Compound  System  Method  Remark  Harmonic wavenumber [cm⁻¹]
OH-terminated α-cristobalite SiO₂(101) with 4.9 single Si-OH groups per nm²  band of the antisymmetric N-C stretch of CH3 bonded to N (the highest in wavenumber of 3 such; one mode per cell) at the reacting site after the step Hf-O-H* + SiH(NMe2)3 → Hf-O-SiH(NMe2)2* + HNMe2 (earlier: HfCl4 binds at O-H and loses Cl as HCl, then H2O replaces the grafted group's Cl with OH, releasing HCl (three times)), slab model with a cell area of 1.6 nm²  rev-vdW-DF2  such values missed their lab check in r2SCAN+rVV10; the product may have lower forms  1179